Calculations on a Zr atom (bonded to 7 O at 2.05 to 2.34 Å; 3.5 Å from the defect's centre; 3.2 Å into the monoclinic ZrO2(010) from the electrode's outer plane) at Y on Zr's site (2.9 Å into the monoclinic ZrO2(010) from the electrode's outer plane) in a stack of monoclinic ZrO2(010) sandwiched between TiN(001) electrodes with an excess of 5.5 O atoms/nm² with r2SCAN ΔSCF (remark: atoms' shifts narrowly missed their lab check; one small model of the interface; without the defect, a final state screened by an electron from the metal, up to 1 eV under the poorly screened one; a final state screened by an electron from the metal, up to 1 eV under the poorly screened one) yield a Zr 3d CLS vs. the same atom with the defect absent of -0.03 eV.

Calculations on interstitial H (charge 0; as H on metal; nearest metals Zn at 1.7 Å, In at 2.1 Å, Zn at 3.0 Å, Zn at 3.3 Å and In at 3.4 Å) in amorphous indium zinc oxide with an atomic In:Zn ratio of 2:1 with HSE06 (remark: not checked against measurements; a learned potential made the glass; the structure isn't a minimum in HSE06) yield an energy relative to the mean of the two neighbouring charge states, positive if this form is never stable, counting only the hydride at -1 of 2.22 eV.

Calculations on B on Al's site next to Sc on Al's site in wurtzite AlN (space group P63mc) (charge -1, spin 1/2, about C1 symmetry, nucleus: Al with 4 N at 1.82 to 1.90 Å, 3.25 Å from the atom with the most spin) with HSE06 (remark: the isotropic part lacks core polarization) yield a smallest-magnitude principal value of the ²⁷Al hyperfine tensor of 53.2 MHz, an intermediate-magnitude principal value of the ²⁷Al hyperfine tensor of 53.3 MHz and a principal ²⁷Al hyperfine coupling of largest magnitude of 59.3 MHz.

With harmonic transition-state theory on RPBE//rev-vdW-DF2, we obtain for the reaction Ru(hfac)2(CO)2* → Ru(CF3C(O)CC(CF3)O)(hfac)(CO)2* + H* on Ru(0001) precovered with 15.7 Zn per nm² (1.59 nm² cell, hfac: hexafluoroacetylacetonate) (remark: the barrier may be too high, as the path starts above the reactants' lowest state; may be too fast, as any rise to the separated fragments isn't counted) a log10 of the reactive sticking coefficient at 300 °C of -46.8.

Calculations on a Mn atom (in C3MnO3; bonded to 3 C, and to 2 O of the surface) of the adsorbed product of the step O-H* + Mn(MeCp)(CO)3 → O-Mn(CO)3* + MeCpH on α-cristobalite SiO2(101) with 4.9 single silanols per nm² (coverage 0.61 per nm²) with HSE06 ΔSCF on r2SCAN+rVV10 geometries (remark: its lab check passed, but had no case like this; its calibration, in a metal, may not carry over; the product may have lower forms; less sure for a transition metal in a compound) yield a BE(Mn 2p3/2) relative to E_vac of the surface prior to adsorption (single-line experimental calibration) of 646.84 eV.

Calculations on gaseous SiH2Et (name: ethyldihydridosilicon) with binary-encounter-Bethe (BEB) theory on G0W0 levels//ωB97X-D3(BJ) (remark: not checked against measurements) yield an electron-impact TICS at 70 eV of 10.5 Å², an electron-impact TICS at 100 eV of 9.96 Å², an electron-impact TICS at 200 eV of 7.55 Å², an electron-impact TICS at 500 eV of 4.27 Å² and an electron-impact TICS at 1000 eV of 2.55 Å².

Calculations on [NbO(C2HO4)(C2O4)(H2O)2](aq) (pentagonal bipyramidal, singlet, ligand bound by 4 carboxyl O, protonated at carboxyl O; ligand, in any protonation state: oxalate) with B3LYP-D4/C-PCM with 12 explicit outer waters yield a d_av(Nb–O_carboxyl) of 2.179 Å, an average Nb=O bond length of 1.724 Å, an average niobium–water bond length of 2.144 Å, a number of solute–outer water hydrogen bonds with the solute as donor of 5 and a n_HB accepted from outer-shell waters of 6.

With rev-vdW-DF2//r2SCAN+rVV10, we obtain for the reaction MeOH → OMe* + H* (dissociative adsorption) on RuO2(110) surface, no adsorbates or surface termination groups (1.18 nm² cell) (remark: r2SCAN+rVV10 missed its lab check on barriers; its electronic state is in doubt; r2SCAN+rVV10's magnetism here may be an artefact) an activation energy from the adsorbed state of 0.06 eV, a ΔE_TS with reactants at infinite separation as reference of -1.47 eV and an energy barrier of the reverse step of 0.19 eV.

With r2SCAN on HSE06 geometries, we obtain for the Bi–vacancy pair in elemental silicon (charge 0, spin 1/2, about Cs symmetry, nucleus: Si with 3 Si at 2.34 to 2.35 Å and 1 Bi at 2.71 Å, 4.52 Å from the atom with the most spin, mean of 2 alike) (remark: the ground state is unsure; may be spin-contaminated) a spin-up minus spin-down electron count in the atom's Voronoi cell of 0.091 electrons.

Calculations on an O atom (bonded to 1 In and 2 Ga; 3.46 Å from the defect) at interstitial H (charge -1; as H on metal; nearest metals Zn at 1.7 Å, In at 1.9 Å, In at 2.7 Å, In at 3.3 Å and Ga at 3.3 Å) in a-InGaZnO (In:Ga:Zn = 5:1:3) with r2SCAN (remark: such values missed their lab check; a learned potential made the glass; usually not the lowest form at this charge) yield a NQCC C_Q for ¹⁷O of 5.41 MHz and an EFG asymmetry parameter η of 0.55.

Calculations on a Ga atom (bonded to 4 O at 1.85 to 1.92 Å; 4.8 Å from the defect's centre; 1.2 Å into the amorphous In3GaZn2O8 from the interface) at an O vacancy with added H (charge +3; 1.2 Å into the amorphous In3GaZn2O8 from the interface) in a stack of Al2O3 on In3GaZn2O8 (both amorphous) with PBEsol ΔSCF on HSE06 geometries (remark: atoms' shifts narrowly missed their lab check; one small model of the interface; includes a wider rearrangement of the stack; atoms move off their sites; the passivant doesn't stay bonded at the defect) yield a Ga 2p CLS vs. the same atom with the defect absent of 0.20 eV, an initial-state part of the defect-induced Ga 2p BE shift (same atom, with vs. without the defect) of 0.34 eV and a final-state contribution to the Ga 2p core-level shift relative to the same atom without the defect of -0.14 eV.

With r2SCAN, we obtain for Ar at an interstitial site in cubic hafnium(III) nitride (space group Fm-3m, No. 225) (most stable site, Ar takes a site of N and pushes that atom out, Ar next to 4 N and 6 Hf, host N displaced off the lattice sites) an Ar vibrational energy ħω (lowest of three modes, frozen host lattice) of 43 meV, a ħω_2 of Ar in the frozen host (ω_1 ≤ ω_2 ≤ ω_3) of 43 meV and a highest vibrational mode energy ħω of Ar (host atoms fixed) of 44 meV.

With r2SCAN, we obtain for Ga on Nb's site in NbSi2 (space group P6222) (remark: not checked against measurements) a Ga impurity formation energy, referenced to bulk Ga and bulk Nb of 4.48 eV.

With r2SCAN ΔSCF on r2SCAN+rVV10 geometries, we obtain for a surface Si atom (bonded to 3 N, and to F of the adsorbate; 0.4 Å below the adsorbate-free surface's top heavy atom) beside reacted BF3 (split into BF2 (on N and Si) and F (on Si)) on bare (0001) face of beta-Si3N4 (coverage 0.67 per nm²) (remark: its lab check passed, but had no case like this; the surface is metastable, as it has a lower form; other products may be lower) a BE(Si 2p3/2) relative to E_vac of the surface prior to adsorption (single-line experimental calibration) of 107.65 eV, a ΔE_B(Si 2p3/2) relative to the substrate line of 0.84 eV, a Si 2p3/2 initial-state shift vs. the substrate line of 0.67 eV and a final-state component of the Si 2p3/2 CLS (referenced to the substrate line) of 0.17 eV.

With r2SCAN, we obtain for diffusion of Mn within the plane of the Σ3 (112)/[1-10] symmetric tilt GB of FCC Cu (remark: this method missed its lab check) an E_m(Mn_Cu–V_Cu) along [1-10] of 0.60 eV, an E_m(Mn_Cu–V_Cu) along [11-1] of 0.87 eV, an E_m(Mn_i) along [1-10], interstitial or interstitialcy of 0.84 eV and an E_m(Mn_i) along [11-1], interstitial or interstitialcy of 0.86 eV.

Calculations on the solution-phase step [Mn(C3H4N2)(H2O)5]²⁺ + C3H4N2 → [Mn(C3H4N2)2(H2O)5]²⁺ (solvent: water) (ligand, in any protonation state: pyrazole) with r2SCAN-D4/SMD//B3LYP-D4 with no outer waters (remark: the same calculation in ωB97M-V/SMD missed its lab check; the method's mean absolute error on like measurements is 10.1 log units) yield a binding constant expressed as log10 K at 25 °C of -2.7.